DFT results

Calculations on p-type carriers in rhombohedral PZT 50/50 (Pb$_{2}$ZrTiO$_{6}$) [R3m, #160] with r²SCAN+SOC yield a Seebeck coefficient at 900 K (doping 1e+18 per cm³) of 708 μV/K, a Seebeck coefficient at 900 K (doping 1e+19 per cm³) of 510 μV/K, a Seebeck coefficient at 900 K (doping 1e+20 per cm³) of 313 μV/K and a Seebeck coefficient at 900 K (doping 1e+21 per cm³) of 134 μV/K.

Calculations on electron transport in trigonal Ca$_{10}$(PO$_{4}$)$_{6}$Se [P$\bar{3}$, #147] with r²SCAN+SOC yield a Seebeck coefficient at 900 K (doping 1e+18 per cm³) of -643 μV/K, a Seebeck coefficient at 900 K (doping 1e+19 per cm³) of -445 μV/K, a Seebeck coefficient at 900 K (doping 1e+20 per cm³) of -252 μV/K and a Seebeck coefficient at 900 K (doping 1e+21 per cm³) of -76 μV/K.

With HSE06+SOC, we obtain for electrons in ZnInAlF6 [Imma] a Seebeck coefficient at 900 K (doping 1e+18 per cm³) of -746 μV/K, a Seebeck coefficient at 900 K (doping 1e+19 per cm³) of -548 μV/K, a Seebeck coefficient at 900 K (doping 1e+20 per cm³) of -350 μV/K and a Seebeck coefficient at 900 K (doping 1e+21 per cm³) of -158 μV/K.

With HSE06+SOC, we obtain for holes in Ta12WO33 [C2] (remark: The holes are so heavy that they may hop rather than move in bands, which the calculation assumes) a Seebeck coefficient at 900 K (doping 1e+18 per cm³) of 731 μV/K, a Seebeck coefficient at 900 K (doping 1e+19 per cm³) of 533 μV/K, a Seebeck coefficient at 900 K (doping 1e+20 per cm³) of 332 μV/K and a Seebeck coefficient at 900 K (doping 1e+21 per cm³) of 111 μV/K.

Calculations on p-type carriers in monoclinic magnesium chromate (MgCrO$_{4}$) [C2/m, #12] with HSE06+SOC (remark: The holes are so heavy that they may hop rather than move in bands, which the calculation assumes) yield a Seebeck coefficient at 900 K (doping 1e+18 per cm³) of 831 μV/K, a Seebeck coefficient at 900 K (doping 1e+19 per cm³) of 633 μV/K, a Seebeck coefficient at 900 K (doping 1e+20 per cm³) of 434 μV/K and a Seebeck coefficient at 900 K (doping 1e+21 per cm³) of 235 μV/K.

Calculations on p-type carriers in monoclinic Ga$_{3}$AlN$_{4}$ [Pm, #6] with HSE06+SOC yield a Seebeck coefficient at 900 K (doping 1e+18 per cm³) of 771 μV/K, a Seebeck coefficient at 900 K (doping 1e+19 per cm³) of 573 μV/K, a Seebeck coefficient at 900 K (doping 1e+20 per cm³) of 376 μV/K and a Seebeck coefficient at 900 K (doping 1e+21 per cm³) of 191 μV/K.

Calculations on p-type carriers in trigonal HfSeS [P3m1, #156] with HSE06+SOC yield a Seebeck coefficient at 900 K (doping 1e+18 per cm³) of 609 μV/K, a Seebeck coefficient at 900 K (doping 1e+19 per cm³) of 417 μV/K, a Seebeck coefficient at 900 K (doping 1e+20 per cm³) of 235 μV/K and a Seebeck coefficient at 900 K (doping 1e+21 per cm³) of 101 μV/K.

With r²SCAN+SOC, we obtain for electron transport in monoclinic lithium monophosphide (LiP) [P2$_{1}$/c, #14] (remark: The undoped crystal's own electrons and holes change the coefficient by 10 μV/K or more up to 10¹⁸ per cm³ at 900 K, and the second set's often at heavier doping and lower temperature too. Those values hang on the gap, and on giving electrons and holes the same relaxation time. r2SCAN usually makes a gap too narrow. HSE06 gives these bands a gap of 1.49 eV) a Seebeck coefficient at 900 K (doping 1e+18 per cm³) of -595 μV/K, a Seebeck coefficient at 900 K (doping 1e+19 per cm³) of -440 μV/K, a Seebeck coefficient at 900 K (doping 1e+20 per cm³) of -258 μV/K and a Seebeck coefficient at 900 K (doping 1e+21 per cm³) of -126 μV/K.